Simulation summary

| crystal | space group | method | result |
|---|---|---|---|
| hexagonal sodium tin bromide | P6_3 | r²SCAN | optical permittivity ε_opt 4.34 |
| orthorhombic potassium thiocyanate | Pmn2_1 | r²SCAN | optical permittivity ε_opt 2.39; lowest optical phonon frequency at Γ 26 cm-1; highest zone-centre phonon wavenumber with the longitudinal-optical (LO) correction 2112 cm-1; mean wavenumber of the polar vibrational modes 107 cm-1 |
| tetragonal barium perrhenate | I-4m2 | r²SCAN | optical permittivity ε_opt 2.45; lowest optical phonon frequency at Γ -33 cm-1; highest zone-centre phonon wavenumber with the longitudinal-optical (LO) correction 1026 cm-1 |
| SnBr2 | Pnma | r²SCAN | optical permittivity ε_opt 5.48 |
| AsPO4 | Cc | r²SCAN | optical permittivity ε_opt 3.23; lowest optical phonon frequency at Γ 50 cm-1; highest zone-centre phonon wavenumber with the longitudinal-optical (LO) correction 1260 cm-1 |
| InTiNbN4 | Ima2 | r²SCAN | optical permittivity ε_opt 9.58; lowest optical phonon frequency at Γ 48 cm-1; highest zone-centre phonon wavenumber with the longitudinal-optical (LO) correction 858 cm-1; mean wavenumber of the polar vibrational modes 282 cm-1 |
| trigonal LiLuTe2 | P3m1 | r²SCAN | optical permittivity ε_opt 6.48 |
| monoclinic Rb5Na7Lu4F24 | P2_1 | r²SCAN | optical permittivity ε_opt 2.03; lowest optical phonon frequency at Γ 18 cm-1; highest zone-centre phonon wavenumber with the longitudinal-optical (LO) correction 527 cm-1 |
| KMgAs | P4/nmm | r²SCAN | optical permittivity ε_opt 5.87; lowest optic-mode frequency ω_opt,min 102 cm-1; highest zone-centre phonon wavenumber with the longitudinal-optical (LO) correction 306 cm-1; in-phase vibration frequency of K and its periodic replicas 110 cm-1 |
| Rb2HgF4 | I4/mmm | r²SCAN | optical permittivity ε_opt 2.37; lowest optic-mode frequency ω_opt,min -15 cm-1; highest zone-centre phonon wavenumber with the longitudinal-optical (LO) correction 424 cm-1 |
| tetragonal Tl2HgBr4 | P4/mmm | r²SCAN | optical permittivity ε_opt 5.39; lowest optical phonon frequency at Γ 14 cm-1; highest zone-centre phonon wavenumber with the longitudinal-optical (LO) correction 207 cm-1; mean wavenumber of the polar vibrational modes 25 cm-1 |
| trigonal lead ferrocyanide | P-3 | r²SCAN | optical permittivity ε_opt 4.00 |
| trigonal HgAs2O6 | P-31m | r²SCAN | optical permittivity ε_opt 4.37; lowest optical phonon frequency at Γ 97 cm-1; highest zone-centre phonon wavenumber with the longitudinal-optical (LO) correction 747 cm-1 |
| rhombohedral Pb3S2I2 | R-3m | r²SCAN | optical permittivity ε_opt 8.90 |
| trigonal sodium hexafluorohafnate | P-3m1 | r²SCAN | optical permittivity ε_opt 1.98; lowest optical phonon frequency at Γ -123 cm-1; highest zone-centre phonon wavenumber with the longitudinal-optical (LO) correction 618 cm-1 |
| monoclinic Sr(N3)Cl | P2_1/m | r²SCAN | optical permittivity ε_opt 3.10 |
| RhAs2 | P21/c | r²SCAN | optical permittivity ε_opt 24.86; lowest optical phonon frequency at Γ 103 cm-1; highest phonon frequency 299 cm-1 |
| Cs2KAl3F12 | R-3m | r²SCAN | optical permittivity ε_opt 2.04; lowest optic-mode frequency ω_opt,min 36 cm-1; highest zone-centre phonon wavenumber with the longitudinal-optical (LO) correction 788 cm-1; 1/ε_∞ − 1/ε_0 0.346 |
| monoclinic lutetium borate | C2/m | r²SCAN | optical permittivity ε_opt 3.03; lowest optical phonon frequency at Γ 85 cm-1; highest zone-centre phonon wavenumber with the longitudinal-optical (LO) correction 1409 cm-1 |
| tetragonal zinc indium telluride | I-4 | r²SCAN | optical permittivity ε_opt 8.74 |
| BeB2Se4 | I-4 | r²SCAN | optical permittivity ε_opt 7.04; lowest optical phonon frequency at Γ 140 cm-1; highest zone-centre phonon wavenumber with the longitudinal-optical (LO) correction 645 cm-1; 1/ε_∞ − 1/ε_0 0.0213 |
| monoclinic KLi3Se2 | C2/m | r²SCAN | optical permittivity ε_opt 3.77 |
| trigonal Li2GeTe2 | P-3m1 | r²SCAN | optical permittivity ε_opt 11.07 |
| trigonal WTeO6 | P312 | r²SCAN | optical permittivity ε_opt 5.57; lowest optical phonon frequency at Γ 203 cm-1; highest zone-centre phonon wavenumber with the longitudinal-optical (LO) correction 919 cm-1 |
| rhombohedral Sc3In3SnSe7 | R3 | r²SCAN | optical permittivity ε_opt 13.13 |
| cubic Ca3Sc2Ti3O12 | Ia-3d | r²SCAN | optical permittivity ε_opt 3.93; lowest optical phonon frequency at Γ 107 cm-1; highest zone-centre phonon wavenumber with the longitudinal-optical (LO) correction 851 cm-1 |
| rhombohedral NBBF | R32 | r²SCAN | optical permittivity ε_opt 2.19; lowest optic-mode frequency ω_opt,min -2 cm-1; highest zone-centre phonon wavenumber with the longitudinal-optical (LO) correction 1434 cm-1 |
| orthorhombic zirconium tetrachloride | Cmmm | r²SCAN | optical permittivity ε_opt 3.43 |
| orthorhombic NaSrBN2 | Aem2 | r²SCAN | optical permittivity ε_opt 3.54; lowest optical phonon frequency at Γ 69 cm-1; highest zone-centre phonon wavenumber with the longitudinal-optical (LO) correction 1796 cm-1; mean wavenumber of the polar vibrational modes 173 cm-1 |
| orthorhombic Rb2PdSe2 | Immm | r²SCAN | optical permittivity ε_opt 5.71 |
| orthorhombic KMgBr3 | Cmcm | r²SCAN | optical permittivity ε_opt 3.10 |
| RbVB2O6 | Cc | r²SCAN | optical permittivity ε_opt 3.28; lowest optical phonon frequency at Γ 45 cm-1; highest zone-centre phonon wavenumber with the longitudinal-optical (LO) correction 1492 cm-1 |